With HISS, we obtain for a sheet of GaAlSeS (two layers, parallel, Se over Se) (remark: doubtful) an electron affinity of 3.23 eV.
With rev-vdW-DF2, we obtain for HfTiS4 (space group P-3m1) (2 + 2 superlattice) an E_f of -1.40 eV per atom.
With GGA-PBEsol, we obtain for LaMn2 (space group Fd-3m) (remark: not the ground state) a net magnetic moment μ of 1.33 μB/atom.
With Stillinger-Weber (force field), we obtain for Zn4S2SeTe (space group I-4) a bulk modulus K of 82 GPa.